DFT results

Crystal; Space group; System; Functional; Remark; Result
HfCo₂Si (110); No. 123; 3.9-Å-thick slab; PBE; doubtful: it includes the strain energy of another functional's geometry; surface energy per unit area 1.6 J m-2
TaWSi₄; -; (010) slab, ~8 Å slab cut parallel to {001} of the tetragonal parent structure, with Ge occupying the outermost Si sites; PBE; -; work function φ 4.2 eV
InGa₂P₂Sb; No. 156; In-site Pb, 1-in-4 replacement; r²SCAN; doubtful; D(E) averaged from about 0.4 eV below to about 0.4 eV above E_F 0.167 states/eV per atom
Sb₄Se₃S₃; No. 31; -; PBE+D3(BJ); -; "length of lattice vector a 3.916 Å; lattice parameter b 11.48 Å; c-axis length 11.13 Å; density 5.442 g/cc; ⟨d_NN⟩ 2.601 Å; mean interlayer distance 5.739 Å"